First-principles data

[r2SCAN] low-density amorphous structure of InGaZnO4 at 4.75 grams per cubic centimetre, O atom (bonded to 2 In and 2 Zn; 3.58 Å from the defect) at an O vacancy holding one H (charge -1; as H on metal; the missing O was bonded to 2 In, 1 Ga and 1 Zn; nearest metals Zn at 2.1 Å, Ga at 2.2 Å, In at 2.6 Å, Ga at 3.2 Å and In at 3.2 Å) (remark: not checked against measurements; a learned potential made the glass; it may ionize in a larger cell; metals trap two of the electrons, and in HSE06 such forms are almost never as stable as charge +1; includes a lasting rearrangement of the glass; without the cell's charged background, about 0.2 eV higher per unit of positive charge; with the core hole its sign may differ): ΔEB(O 1s, initial state) with respect to the pristine-film O average = -0.12 eV, O 1s binding energy shift without final-state effects, relative to the same atom in the absence of the defect = 0.07 eV